First-principles data

Compound, Space group, Theory, Result, experiment
delta′-Al3Li, Pm-3m, DFT-r2SCAN, ρ 2.28 g/cm3; formation energy ΔE_cp relative to the most competing phases 13 meV/atom; cohesive energy per atom 3.17 eV per atom; N(E_F) 0.30 per eV per atom, -
monoclinic NaO3V, Pc, DFT-r2SCAN, ρ 3.58 g/cm3; formation energy ΔE_cp relative to the most competing phases 65 meV/atom; cohesive energy per atom 5.29 eV per atom, "NaO3V (β, metamunirite, Pnma): density 2.877 g/cm³ (synthetic, specific gravity)"
trigonal BaMg2Sb2, P-3m1, r2SCAN+rVV10, ρ 4.44 g/cm3; formation energy ΔE_cp relative to the most competing phases -112 meV/atom; cohesive energy per atom 3.25 eV per atom, "density 4.47 g/cm³ (Al2CaSi2 type, X-ray density)"
triclinic BiO6Sb3, P-1, r2SCAN+rVV10, ρ 6.73 g/cm3; formation energy ΔE_cp relative to the most competing phases 16 meV/atom; cohesive energy per atom 4.23 eV per atom, -
Nb6PdAu, Pm-3, r2SCAN+rVV10, ρ 10.28 g/cm3; formation energy ΔE_cp relative to the most competing phases 18 meV/atom; cohesive energy per atom 6.26 eV per atom; N(E_F) 1.39 per eV per atom, -
SnTaSe2, P-6m2, DFT-r2SCAN, ρ 8.04 g/cm3; formation energy ΔE_cp relative to the most competing phases 28 meV/atom; cohesive energy per atom 4.75 eV per atom; N(E_F) 0.31 per eV per atom, -
TiTa4W, P4/mmm, r2SCAN+rVV10, ρ 15.19 g/cm3; cohesive energy per atom 7.76 eV per atom; N(E_F) 0.974 per eV per atom, -
trigonal HfNiS2, P3m1, DFT-r2SCAN, ρ 7.48 g/cm3; cohesive energy per atom 5.55 eV per atom, -
CsPd5AlTe2, P4/mmm, r2SCAN+rVV10, ρ 7.93 g/cm3; formation energy ΔE_cp relative to the most competing phases -4 meV/atom; cohesive energy per atom 4.20 eV per atom; N(E_F) 0.37 per eV per atom, -
orthorhombic PbS3Zr, Pnma, DFT-r2SCAN, ρ 5.58 g/cm3; formation energy ΔE_cp relative to the most competing phases 40 meV/atom; cohesive energy per atom 4.79 eV per atom, -
rhombohedral BaKO6TaTi, R3m, DFT-r2SCAN, ρ 6.47 g/cm3; formation energy ΔE_cp relative to the most competing phases 12 meV/atom; cohesive energy per atom 6.41 eV per atom, -
hexagonal BiRh2Sb, P-6m2, DFT-r2SCAN, ρ 11.09 g/cm3; formation energy ΔE_cp relative to the most competing phases 14 meV/atom; cohesive energy per atom 4.27 eV per atom; N(E_F) 0.52 per eV per atom, -
tetragonal LiSb2Y, P4/nmm, r2SCAN+rVV10, ρ 5.83 g/cm3; formation energy ΔE_cp relative to the most competing phases 14 meV/atom; cohesive energy per atom 3.83 eV per atom; N(E_F) 0.26 per eV per atom, -
rhombohedral Lu2OsW3, R-3m, DFT-r2SCAN, ρ 16.19 g/cm3; formation energy ΔE_cp relative to the most competing phases 67 meV/atom; cohesive energy per atom 6.88 eV per atom; N(E_F) 0.54 per eV per atom, -
K2InAlF8, P1, DFT-r2SCAN, ρ 3.34 g/cm3; formation energy ΔE_cp relative to the most competing phases 24 meV/atom; cohesive energy per atom 4.50 eV per atom, -
triclinic Br5PtRhS, P-1, r2SCAN+rVV10, ρ 6.03 g/cm3; formation energy ΔE_cp relative to the most competing phases 7 meV/atom; cohesive energy per atom 3.26 eV per atom, -